Within HSE06 ΔSCF on r2SCAN+rVV10 geometries, a surface O atom (bonded to 3 Al, and to Si of the adsorbate; 2.8 Å below the adsorbate-free surface's top heavy atom; one of 2 alike) beside the adsorbed product of the step O-H* + SiH2(NEt2)2 → O-SiH2(NEt2)* + HNEt2 on chlorinated α-Al2O3(0001) surface holding 5.1 bridging OH and 5.1 terminal Cl per nm² (coverage 0.73 per nm²) (remark: its lab check passed, but had no case like this; the product may have lower forms) is found to have an O 1s binding energy (referenced to the vacuum level of the adsorbate-free surface, calibrated to one measured line) of 538.44 eV and an O 1s binding energy shift relative to the substrate peak of 0.37 eV.